DFT results

When AgCu5 (P4/mmm) is calculated with r2SCAN (remark: without LO-TO splitting), the highest optical phonon frequency at Γ is 246 cm⁻¹.
We ran HSE06 on Pd₂Ca (Imma, orthorhombic) (remark: without LO-TO splitting) and found that its highest optical phonon frequency at Γ is 215 cm⁻¹.
We ran PBEsol on Zn₂MgTe₃ (Cmc2₁, orthorhombic) (remark: without LO-TO splitting) and found that its highest optical phonon frequency at Γ is 247 cm⁻¹.
When CaTlO6I (P312) (on the lattice of BaTlO6I) is calculated with PBEsol (remark: without LO-TO splitting), the highest optical phonon frequency at Γ is 617 cm⁻¹.